DFT results

| Crystal | Symmetry | Case | Theory | Remark | Result |
|---|---|---|---|---|---|
| Ti2VS3 | P6322, No. 182 | - | vdW-DF2 | - | enthalpy of formation -1.21 eV/atom |
| RbGdO2 (11-20) surface | R-3m, No. 166 | 7.0 Å film | PBEsol | - | maximum local spin moment 6.819 μB |
| SrAuIn | Pnma | (100) surface, 7.7 Å film | HSE06 | - | computed E_gap 0.00 eV |
| HfZn3Ga3 | R-3m, No. 166 | - | HSEsol | - | compression modulus 90 GPa |
| Ga2AlAs3 | P3m1, No. 156 | neutral Al antisite on the As site (site 5 of 6), 36-atom cell, from the pure elements | PBEsol | doubtful | formation enthalpy 2.44 eV |
| CaMn3V4O12 | Im-3 | Se substituting for O, 1 in 24 | SOGGA | doubtful: it includes the strain energy of another functional's geometry | substitutional energy 5.74 eV |
| Ca2AgO6At | R3, No. 146 | neutral At antisite on the Ag site, 40-atom cell, from the pure elements | PET-MAD-S 1.6+D3(BJ) (machine-learned potential) | - | formation enthalpy 0.15 eV |
| MgMoF6 | C2/m | S substituting for F (site 1 of 2), 1 in 24 | HSE06+D3(BJ) | doubtful | computed largest Eg near the Fermi energy 2.304 eV |
| Co2NiAgAl4 | C2/m | - | PBEsol | - | electronic DOS in a window of about ±0.4 eV centered on the Fermi energy 0.481 states/eV per atom |
| RhNiCuGa (110) surface | F-43m, No. 216 | 4.1 Å film | optB88-vdW | - | work function Φ 4.86 eV |
| CuAlTe2 | Pm | - | LDA | doubtful | conduction-band effective mass 0.32 m_e |
| LaScPt2O8 | P-1, No. 2 | - | SevenNet-l3i5 (machine-learned potential) | doubtful: it relaxed to a cell whose proportions differ from the given one's by over 8% | enthalpy of formation -1.46 eV/atom |
| CoNi2Al4 (0001) surface | R-3m, No. 166 | 6.5 Å film | SCAN+rVV10 | - | work function Φ 4.66 eV |
| BaYZn2Ge2 | P63/mmc, No. 194 | Al substitutional on Zn, 1 in 12 | r2SCAN | - | electronic DOS in a window of about ±0.4 eV centered on the Fermi energy 0.467 states/eV per atom |
| Mg2Zn4S5Te | Cm, No. 8 | - | LDA | doubtful: it includes the strain energy of another functional's geometry | enthalpy of formation -0.93 eV/atom |
| Pd2AgZn | P4/mmm, No. 123 | Ga substitutional on Zn, 12.5% Ga | HSE06 | - | electronic DOS in a window of about ±0.4 eV centered on the Fermi energy 0.206 states/eV per atom |
| CaSc4Ni5 | P4/mmm, No. 123 | - | BEEF-vdW | - | electronic DOS in a window of about ±0.2 eV centered on the Fermi energy 0.624 states/eV per atom |
| Cs2PbCrCl6 | I4/m | Bi substituting for Pb, 1 in 4 | HSE06 | - | degree of spin polarisation around EF 94.85 %; total spin magnetic moment of the cell 17 μB; maximum local spin moment 3.736 μB |
| Sr2SeBr2 | - | free-standing 2D crystal | HSE06 | - | EA 2.86 eV |
| SnPbGe6Se6Te2 | Pm, No. 6 | - | PBEsol | - | alloy formation enthalpy from the R3m parent compounds SnGe3Se3Te and PbGe3Se3Te 0.223 meV atom⁻¹ |
| HfPt3Pd4 (010) surface | Immm, No. 71 | 6.0 Å film | SevenNet-l3i5 (machine-learned potential) | - | surface energy per unit area 1.60 J m⁻² |
| Ca3Pd2 | P4/mbm, No. 127 | neutral Pd vacancy, 30-atom cell, Ca-rich | r2SCAN+SOC | doubtful: it includes the strain energy of another functional's geometry | formation enthalpy 0.02 eV |
| KZrO3 | C2/m | - | TASK | - | conduction-band effective mass 1.10 m_e |
| La6Co2N (110) surface | C2/m, No. 12 | 3.7 Å film | PBEsol | - | electronic DOS in a window of about ±0.2 eV centered on the Fermi energy 1.105 states/eV per atom |